DFT results

| Compound | Symmetry | Case | Method | RPBE reaction energy for formation from the competing phases [meV/atom] |
|---|---|---|---|---|
| LiSn₂ | P4/mmm | compare: mixture | RPBE against the same mixture | 26 |
| UB₆ | Pm-3m | compare: mixture | RPBE against the same mixture | 101 |